First-principles data

orthorhombic SrZrO3 (Pnma), neutral v(Sr), at the Sr-rich extreme by DFT (r2SCAN) → E_f 9.81 eV
trigonal BaTiV2O8 (P-3m1), neutral Va(Ti), at the Ti-rich extreme by DFT (r2SCAN) → E_f 13.83 eV
orthorhombic Y5Ge4 (Cmce), neutral v(Y), Wyckoff 4a, (x, y, z) = (0, 0, 0), Y-rich chemical potentials by DFT (r2SCAN) → E_f 2.71 eV
tetragonal BeGeP2 (I-42d), neutral v(Ge), at the Ge-rich extreme by DFT (r2SCAN) (remark: ends as P on Ge's site beside a vacancy of P) → E_f 2.50 eV
AgZn2GaSe4 (I-42m), neutral Se vacancy, Se-rich by DFT (r2SCAN) → E_f 2.80 eV
Ba3SbBO3 (P63/mmc), neutral O vacancy, O-rich by r²SCAN+rVV10 → E_f 6.66 eV
MgZn3S4 (Pm), neutral Zn vacancy, site 1a at 0.5 0 0.66, Zn-rich by DFT (r2SCAN) → E_f 4.74 eV
wolframite-type MgMoO4, neutral v(Mg), at the Mg-rich extreme by DFT (r2SCAN) → E_f 9.60 eV